DFT results

Br2ClNa3 (P-3m1) by SevenNet-l3i5 (machine-learned potential) -> E_form -1.71 eV per atom